Simulation summary

With SG4, we obtain for ZrTiSi (P31m) a density of states N(E) averaged over approximately EF ± 0.4 eV of 0.774 states/eV per atom.

With r²SCAN, we obtain for a Pb_Al center in AlBiS2 (C2/m) (sublattice concentration 1/8) (remark: doubtful) a density of states N(E) averaged over approximately EF ± 0.4 eV of 0.157 states/eV per atom.

Calculations on TaMoS3Se (P3m1) with HSE06 yield a density of states N(E) averaged over approximately EF ± 0.4 eV of 0.294 states/eV per atom.

With rMS-RPBEl, we obtain for a Mg_Cu^{×} center in MgYNiCu (F-43m) (supercell of 32 atoms) a density of states N(E) averaged over approximately EF ± 0.4 eV of 0.673 states/eV per atom.

Calculations on Pd14SnSb (P4/mmm) with LDA yield a density of states N(E) averaged over approximately EF ± 0.4 eV of 1.050 states/eV per atom.

With revTPSS, we obtain for CoAl7 (P2/m) a density of states N(E) averaged over approximately EF ± 0.4 eV of 0.459 states/eV per atom.

With HSE06, we obtain for a Ru_Fe center in Nb2Fe3Co (R-3m) (sublattice concentration 1/12) a density of states N(E) averaged over approximately EF ± 0.4 eV of 0.563 states/eV per atom, an electron spin polarization in an energy window around EF of 40.04 %, a net spin magnetic moment per cell of 41.98 μ_B and a highest spin moment of any atom of 3.258 μ_B.

With r²SCAN, we obtain for a C_Ge^{×} center (1-fold site) in ordered Ge0.75Si0.25C (Pm) (supercell of 32 atoms) a density of states N(E) averaged over approximately EF ± 0.4 eV of 0.209 states/eV per atom.

Calculations on a Sb_As^{×} center in ordered InAs0.25Sb0.75 (P-1) (supercell of 32 atoms) with SCAN+rVV10 yield a density of states N(E) averaged over approximately EF ± 0.4 eV of 0.530 states/eV per atom.

Calculations on a Cl_Te center in 1T-SiTe2 (P-3m1) (sublattice concentration 1/18) with rev-vdW-DF2 yield a density of states N(E) averaged over approximately EF ± 0.4 eV of 0.451 states/eV per atom.

With PBEsol, we obtain for a Sn_In center (6-fold site) in InSe (Pmmn) (sublattice concentration 1/12) a density of states N(E) averaged over approximately EF ± 0.4 eV of 0.173 states/eV per atom.

Calculations on a Pd_Au center (6-fold site) in Ni2AuIn2 (P3m1) (sublattice concentration 1/6) with PBEsol yield a density of states N(E) averaged over approximately EF ± 0.4 eV of 0.590 states/eV per atom.

Calculations on Cu substituting for Ga in Sc3NiGa2Al3 (P31m) (1 in 6) with HSE06 yield a density of states N(E) averaged over approximately EF ± 0.4 eV of 0.274 states/eV per atom.

Calculations on W substituting for Ta in Ta4AlSi (P4/mcc) (1 in 16) with r²SCAN yield a density of states N(E) averaged over approximately EF ± 0.4 eV of 0.558 states/eV per atom.

With HSE06, we obtain for NbAgGa2 (P4/mmm) a density of states N(E) averaged over approximately EF ± 0.4 eV of 0.218 states/eV per atom.

With PBEsol, we obtain for Te substituting for S in Nb5S4 (I4/m) (1 in 12) a density of states N(E) averaged over approximately EF ± 0.4 eV of 0.505 states/eV per atom.

With WC, we obtain for a Pt_Au center (next to 6 Au, 6 La and 2 Sr) in SrLa5Au6 (C2/m) (sublattice concentration 1/18) a density of states N(E) averaged over approximately EF ± 0.4 eV of 0.836 states/eV per atom.

With LDA, we obtain for a Vac_C^{×} center (site 3 of 3) in Zr8C3N5 (Cm) (supercell of 48 atoms) a density of states N(E) averaged over approximately EF ± 0.4 eV of 0.274 states/eV per atom.

Calculations on CoCuIn (Cmcm) with r²SCAN yield a density of states N(E) averaged over approximately EF ± 0.4 eV of 0.523 states/eV per atom and a highest spin moment of any atom of 1.751 μ_B.

Calculations on TaNb2WS8 (Pmm2) with HISS+SOC yield a density of states N(E) averaged over approximately EF ± 0.4 eV of 0.340 states/eV per atom.

Calculations on Ag2La4HgSn (Pmmm) with HSE06 yield a density of states N(E) averaged over approximately EF ± 0.4 eV of 0.750 states/eV per atom.

With PBEsol, we obtain for La2ZnVO6 (R-3) a density of states N(E) averaged over approximately EF ± 0.4 eV of 0.362 states/eV per atom, an electron spin polarization in an energy window around EF of 96.40 % and a highest spin moment of any atom of 0.787 μ_B.

With r²SCAN, we obtain for a Br_Se center in Hf4AlC2Se (P-6m2) (sublattice concentration 1/4) a density of states N(E) averaged over approximately EF ± 0.4 eV of 0.243 states/eV per atom.

With r²SCAN+D3(BJ)-ATM, we obtain for Ag2ZnSi2 (C2/m) a density of states N(E) averaged over approximately EF ± 0.4 eV of 0.300 states/eV per atom.